Computed values

Fe7Ga3 in #12
functional: hybrid DFT (HSE06)
density of states within about 0.2 eV of the Fermi level: 0.396 states/eV per atom
spin polarisation near the Fermi level: -35.58 %
largest spin moment on one atom: 2.988 μB

half-Heusler LuPtSb in F-43m, As substituting for Sb, 1 in 8
functional: hybrid DFT (HSE06)
remark: doubtful: it includes the strain energy of another functional's geometry
substitution energy: 0.5 eV